We ran HISS on Al_Si near the SiO2/Al0.25Ga0.75N polar-face interfaces (a-SiO2/Al0.25Ga0.75N(000-1) N-face, interface 2, 5.7 Å into the a-SiO2, site bonded to 4 O) (remark: one site in one model; a metastable level in HSE06; includes a wider rearrangement of the stack; involves a charge at which the stack's own anions bond to each other; not converged with the cell's size; the same calculation in HSE06 missed its lab check) and found that its +2/+1 trap level above the Al0.25Ga0.75N valence band edge is 1.08 eV.